Computed values

With PET-MAD (a learned potential), we obtain for a (101̄4) GB in Ru with interstitial C at site 2 and S substituting for Ru at the compressed site a grain boundary segregation energy per defect of -1.15 eV, an EGB of 0.219 J m⁻² and a GB expansion eGB of 0.631 Å.

Calculations on a Σ7(123) grain boundary in Cu with Si at interstitial site 1 in a 2-fold supercell with PET-MAD (a learned potential) yield a grain boundary segregation energy per defect of -0.115 eV, an EGB of 0.889 J m⁻² and a GB expansion eGB of 0.545 Å.

Calculations on a Σ9(221) grain boundary in Rh with substitutional Cl at both the loose and tight sites with PET-MAD (a learned potential) yield a grain boundary segregation energy per defect of -1.58 eV, an EGB of -1.21 J m⁻² and a GB expansion eGB of 1.64 Å.

Calculations on a Σ5(310) grain boundary in Mo with C in hole 1 with LDA (SIESTA, on a learned potential's structure, single-ζ) yield a RA product of 1.525 fΩ m².

With r²SCAN (our DFT code, on VASP's structure), we obtain for Se for Si in plane 2 (site 1, with 4 Si as neighbours) at a contact of amorphous Co0.50Si0.50 on Si, sample 2 a segregation energy relative to the bulk of -1.49 eV and a ΔΦBn of -0.589 eV.

Calculations on the O→O hop of P across Ge_Si (Ge for Si⁴⁺) in a-SiO₂ (model D, site 1, θ(Si–O–Si) = 112°, 124°) with HSE06 yield a formation energy referenced to the atom in crystalline Si of 1.83 eV and an energy barrier for the hop of 1.38 eV.

Calculations on germanium diffusion via the Si²⁺–O–Si⁴⁺ bridge (across site 25, ∠Si–O–Si = 148°) in Si(001)/SiO₂ interface model A with HSE06 (VASP, on a learned potential's structure) yield a site energy difference (final site minus initial site) of 0.539 eV and an energy barrier for the hop of 1.87 eV.

Calculations on As migration along Si¹⁺–O–Sn (Sn on the Si⁴⁺ site) at the Si(110)/SiO₂ interface (model A, crossing 34, ∠Si–O–Si = 164°) under +0.7% strain with HSE06 yield a formation energy referenced to the atom in crystalline Si of 2.76 eV and a site energy difference (final site minus initial site) of -0.611 eV.

Calculations on a-Ti₀.₅₀Si₀.₅₀/Si contact sample #10 with Si-site Sb in the film (site #1, neighbors 1 × Ti, 3 × Si) with HSE06 + spin-orbit coupling yield a segregation energy relative to the bulk of -0.733 eV and a ΔΦBn of -0.139 eV.

Calculations on the O-Si(IV)-O hopping route for carbon at the Si(001)/SiO₂ boundary strained to -2.5% (structure A, around site #31, 161° and 148° Si-O-Si angles) with HSE06 yield a site energy difference (final site minus initial site) of -0.594 eV and an energy barrier for the hop of 1.73 eV.

With the mean of r²SCAN and BEEF-vdW, we obtain for an O adlayer on a monolayer V film atop Os on Ru(0001) under an imposed strain of -3% an E_ads(O) at 1/4 ML of -5.59 eV, a differential Ead of O (θ from 1/4 to 1/2 ML) of -4.85 eV, an adsorption energy of oxygen on increasing the coverage from 1/2 to 1 ML of -3.64 eV and an ω⊥ of adsorbed O at θ = 1/4 ML of 534 cm⁻¹.

Calculations on chemisorbed oxygen on Co(0001) with -2% lattice strain with BEEF-vdW (VASP, free layers: 2, k points: 12, layers: 5) yield an E_ads(O) at 1/4 ML of -2.33 eV, a differential Ead of O (θ from 1/4 to 1/2 ML) of -1.45 eV, an adsorption energy of oxygen on increasing the coverage from 1/2 to 1 ML of -0.529 eV and a ΔΦ at 1/4 ML of 0.77 eV.